tetragonal BaSrCd2Bi2H2 (P4mm, No. 99), m/n superlattice, m = 1, n = 1 by rev-vdW-DF2 -> median energy of optical excitations 2.558 eV
tetragonal scheelite BiVO4 by mBJ -> median energy of optical excitations 6.152 eV
monoclinic HfZrSn2S8 (P2/m, No. 10), m/n superlattice, m = 1, n = 1 by HSE06+D3(BJ) -> median energy of optical excitations 5.991 eV
orthorhombic PbSe2 (Pnnm, No. 58) by r2SCAN meta-GGA -> median energy of optical excitations 3.329 eV
chalcopyrite CuBSe2 (I-42d, No. 122) by B3LYP -> median energy of optical excitations 6.548 eV
monoclinic Ba2CPNIBr (Cm, No. 8), m/n superlattice, m = 1, n = 1 by evGW0@r2SCAN -> median energy of optical excitations 8.688 eV
monoclinic Mg3ZnSe2S2 (Pm, No. 6), m/n superlattice, m = 2, n = 2 by GW (G0W0 from PBEsol) -> median energy of optical excitations 7.752 eV
tetragonal ScInN2 (P-421m, No. 113), m/n superlattice, m = 2, n = 2 by DFT (PBEsol) -> median energy of optical excitations 5.468 eV
tetragonal B2AsP (P-4m2, No. 115), m/n superlattice, m = 2, n = 2 by HSE06 hybrid DFT -> median energy of optical excitations 7.002 eV
monoclinic BiSbNb2O8 (Cm, No. 8), m/n superlattice, m = 1, n = 1 by r2SCAN meta-GGA -> median energy of optical excitations 6.136 eV
AlGaS2Te (Imm2), 1 + 1 superlattice by HSE06 hybrid DFT -> median energy of optical excitations 6.629 eV
trigonal Mg2ZnAs2 (P3m1, No. 156) by HSE06 hybrid DFT -> median energy of optical excitations 4.444 eV
tetragonal SrZnPF (P4/nmm, No. 129) by HSE06+BSE -> median energy of optical excitations 4.860 eV
trigonal NaLiSc2S4 (P3m1, No. 156), m/n superlattice, m = 2, n = 2 by revM11 -> median energy of optical excitations 12.25 eV
orthorhombic CuAgSc2S4 (P2221, No. 17), m/n superlattice, m = 2, n = 2 by HSE12s -> median energy of optical excitations 6.189 eV
MgZnC (P4/nmm), 3 + 3 superlattice by DFT (PBEsol) -> median energy of optical excitations 4.114 eV
tetragonal Ga2Se2S (I41md, No. 109) by r2SCAN+rVV10 -> median energy of optical excitations 5.961 eV
Rb2CuAuC4 (P4/mmm), 2 + 2 superlattice by HSE06 hybrid DFT -> median energy of optical excitations 6.352 eV
ST12 Si by HSE06 hybrid DFT -> median energy of optical excitations 3.746 eV
Sc2AlGaN4 (Pm), 3 + 3 superlattice by r2SCAN meta-GGA -> median energy of optical excitations 6.721 eV
orthorhombic Cu2GeSSe2 (Cmc21, No. 36) by N12 -> median energy of optical excitations 2.822 eV
monoclinic Sc2InAlN4 (Pm, No. 6) by HSE06 hybrid DFT -> median energy of optical excitations 7.181 eV
reidite (ZrSiO4) by SCAN -> median energy of optical excitations 9.847 eV
TiGeO4 (P-421m), 2 + 2 superlattice by HSE06 hybrid DFT -> median energy of optical excitations 8.960 eV
orthorhombic CsLaCdS3 (Cmcm, No. 63) by r2SCAN meta-GGA -> median energy of optical excitations 6.348 eV
Mg3ZnSe4 (P-43m) by HSE03 -> median energy of optical excitations 6.782 eV
tetragonal SnSe2 (I-42d, No. 122) by evGW@r2SCAN -> median energy of optical excitations 6.097 eV
triclinic Zr2HfGeO8 (P-1, No. 2), m/n superlattice, m = 2, n = 2 by HLE17 -> median energy of optical excitations 8.483 eV
rhombohedral CrO2 (R3m, No. 160) by r2SCAN+rVV10 -> median energy of optical excitations 2.681 eV
tetragonal Y2TaNbO8 (I-4, No. 82), m/n superlattice, m = 1, n = 1 by DFT (PBEsol) -> median energy of optical excitations 8.162 eV
orthorhombic Mg2SnGeO6 (Amm2, No. 38), m/n superlattice, m = 2, n = 2 by revM11 -> median energy of optical excitations 18.41 eV
scrutinyite-type SnO2 by SCAN+rVV10 -> median energy of optical excitations 9.469 eV